DFT-PBEsol run on Rh4YGe2 (P4_2/mnm), (001) surface plane, slab thickness = 5.8 Å finished: calculated band gap = 0.00 eV